Simulation summary

HSE06 gives the (100) surface of ThTlTe2Br (P21/m) (9.1 Å film) a theoretical Eg (direct) of 2.047 eV.
r2SCAN+rVV10 predicts that monoclinic CoTeBr (C2/m) has a theoretical Eg (direct) of 0.881 eV.